| formula | symmetry | system | functional | remark | result |
|---|---|---|---|---|---|
| Sc5Cu4Al | - | (101)-oriented film, ~13 Å thick ({510} of the parent cubic lattice), outermost Cu replaced by Ag | GAM | doubtful | vacuum work function 3.6 eV |
| IrAu2Zn5 | I4/mmm | - | MACE-MPA-0 (machine-learned potential) | - | wavenumber of the lowest-lying optical phonon at the Brillouin zone centre (negative if imaginary) 46.89 1/cm |
| ordered AgTe0.5SSe0.5(010) | Cmc2_1, no. 36 | 4.2-Å-thick slab | r2SCAN | - | electron affinity (EA) 4.0 eV |
| BaCaNi | P2_1/m, no. 11 | - | r2SCAN | - | enthalpy of formation 0.0 eV per atom |